DFT results

formula	space group	case	functional	result
ordered PbIn$_{0.5}$Ga$_{1.5}$O$_{4}$	R-3m	-	DFT-r2SCAN	average volume per atom 13 Å^3/atom
Ni$_{4}$Ag$_{3}$In$_{3}$	P-3m1	$\mathrm{v_{Ag}}^{×}$ (11-fold site), 30-site supercell, all Δμ = 0 relative to the elemental phases	r2SCAN+rVV10	defect formation energy 1.2 eV
CuSnSbSe$_{3}$	P2$_{1}$/m	-	DFT-PBEsol	a-axis lattice constant 8.245 Å; unit cell dimension b 3.993 Å; unit-cell parameter c 8.829 Å; density 6.290 g/cm³; mean nearest-neighbour (NN) spacing 2.665 Å; ∠(a, c) of the conventional cell 100.7 deg
(010)-oriented MgY$_{3}$Ir$_{2}$RhZn$_{2}$ surface	Amm2	12.3-Å-thick slab	DFT-PBEsol	electronic density of states near the Fermi level (within about 0.2 eV) 0.371 states/eV per atom